Simulation summary

compound; space group; system; functional; remark; result; experiment
CaY2Ag6; P6/mmm; neutral H interstitial, 27-atom cell, from the pure elements; MACE-MPA-0 (machine-learned potential); -; E_form -0.23 eV; -
TaMoS4; P-6m2, No. 187; arsenic incorporated on the sulfur sublattice (As_S) (next to 3 Mo), sublattice concentration 1/16; r2SCAN+D3(BJ); -; density of states within about 0.4 eV of the Fermi energy 0.482 states/eV per atom; -
D88 Zr5Si3; -; -; hybrid DFT (HSE06); -; density of states within about 0.4 eV of the Fermi energy 0.349 states/eV per atom; -
Ta3WAs4; Cc, No. 9; -; SevenNet-l3i5 (machine-learned potential); doubtful: it relaxed to a cell whose proportions differ from the given one's by over 8%; "speed of sound (shear waves, polycrystal) 2.191 km s⁻¹; ΘD (elastic) 282.2 K"; -
HfAgGe2 (101) surface; P4/nmm, No. 129; 7.1 Å thick layer; r2SCAN+rVV10; -; work function 4.90 eV; -
Zr5TaRu8AlGa; P2/m; -; hybrid DFT (HSE06); -; formation energy per atom -0.90 eV/atom; -
BaNiGe; Pnma, No. 62; antimony incorporated on the germanium sublattice (Sb_Ge), sublattice concentration 1/8; DFT (PBEsol); -; substitution energy -0.44 eV; -
rhombohedral Al4C3; R-3m, No. 166; germanium incorporated on the carbon sublattice (Ge_C) (5-fold site), sublattice concentration 1/27; DFT-LDA; doubtful: it includes the strain energy of another functional's geometry; substitution energy 4.11 eV; -
Zr2Ge3SiN8; R3m; Sb substituting for Si, 1 in 4; DFT-LDA; doubtful: it includes the strain energy of another functional's geometry; substitution energy 3.82 eV; -
SrCuMnSe3; Cmcm, No. 63; -; DFT (r2SCAN); -; "density of states within about 0.4 eV of the Fermi energy 0.435 states/eV per atom; spin polarisation of the electronic states near the Fermi level 72.72 %; maximum spin magnetic moment on a single atom 4.242 μ_B"; -
MgRu6As4; P-6m2, No. 187; neutral antisite magnesium on the arsenic sublattice (Mg_As) (6-fold site), 33-atom host supercell, chemical potentials taken from the elemental phases; PET-OMAD-S (machine-learned potential); -; E_form 2.53 eV; -
TaW7; Pm-3, No. 200; -; DFT (r2SCAN); -; length of lattice vector a 5.080 Å; -
orthorhombic perovskite CaTiO3; -; -; DFT-LDA; doubtful: it includes the strain energy of another functional's geometry; formation energy per atom -3.53 eV/atom; formation enthalpy -1660.6 kJ/mol (298 K)
CaC6; P63/mmc; -; DFT (r2SCAN); -; "length of lattice vector a 4.328 Å; c 8.933 Å"; -
HfTaV2Ge2; P4mm; -; optPBE-vdW; -; density of states within about 0.4 eV of the Fermi energy 0.502 states/eV per atom; -
Rb2GeClBr3; Immm; -; hybrid DFT (HSE06); -; "length of lattice vector a 5.260 Å; b lattice parameter 5.491 Å; c 17.40 Å; mass density 3.429 g/cc; average nearest-neighbor distance 2.933 Å; minimum interatomic distance 2.630 Å"; -
Zr4NbPd3 (110) surface; P4/mmm, No. 123; 4.8 Å thick layer; r2SCAN+D3(BJ); -; density of states within about 0.2 eV of the Fermi energy 1.183 states/eV per atom; -
Ga3Al2As5; C2/m, No. 12; -; GFN1-xTB (tight binding); -; atomic volume 18.3 Å³ per atom; -
ScNi4Cu; F-43m, No. 216; -; r2SCAN+rVV10; -; density of states within about 0.4 eV of the Fermi energy 0.914 states/eV per atom; -
PtNi7Ge8; Cm, No. 8; silver incorporated on the nickel sublattice (Ag_Ni) (site 4 of 5), sublattice concentration 1/14; HISS; -; density of states within about 0.4 eV of the Fermi energy 0.219 states/eV per atom; -
TaSi2C3; Cm, No. 8; neutral tantalum vacancy (V_Ta) (site 1 of 2), calculated in a cell of 36 atoms; HISS+SOC; -; density of states within about 0.4 eV of the Fermi energy 0.116 states/eV per atom; -
Cu3Ge; I4/mmm; (100) surface, 14.7 Å film; r2SCAN+SOC; doubtful: it includes the strain energy of another functional's geometry; specific surface energy 1.35 J/m^2; -
Pt5Cu4 (110) surface; I4/mmm, No. 139; 11.4 Å thick layer; hybrid DFT (HSE06); -; work function 5.41 eV; -
CuF3; C2/m, No. 12; 2D form, 2 monolayers; r2SCAN+D3(BJ); -; maximum spin magnetic moment on a single atom 1.204 μ_B; -
RuCuGa2 (110) surface; P4/mmm, No. 123; 8.8 Å thick layer; SevenNet-l3i5 (machine-learned potential); -; specific surface energy 1.07 J/m^2; -
WPd4; -; (001) film, about 8 Å thick; hybrid DFT (HSE06); -; theoretical energy band gap 0.00 eV; -
TiTaMnIr; F-43m, No. 216; -; DFT (PBEsol); -; "length of lattice vector a 6.125 Å; mass density 13.76 g/cc; average nearest-neighbor distance 2.652 Å; minimum interatomic distance 2.652 Å"; -
Mn3Ni2 (110) surface; P4/mmm, No. 123; 7.8 Å thick layer; HSEsol; -; "density of states within about 0.2 eV of the Fermi energy 0.293 states/eV per atom; maximum spin magnetic moment on a single atom 4.428 μ_B"; -
TiTaPt2Al4; Pmm2, No. 25; neutral titanium vacancy (V_Ti), 32-atom host supercell, chemical potentials taken from the elemental phases; vdW-DF2; doubtful: it includes the strain energy of another functional's geometry; E_form -0.04 eV; -
Si2GeSn; Fmm2; (010) surface, 14.5 Å film, hydrogen-capped; hybrid DFT (HSE06); -; theoretical energy band gap 0.96 eV; -
Co3Ga; -; (100) film, about 7 Å thick; WC; -; magnetic moment 1.03 μ_B/atom; -
Rh4Zn3Sb (100) surface; I4/mmm, No. 139; 6.5 Å thick layer; r2SCAN+D3(BJ); -; work function 4.69 eV; -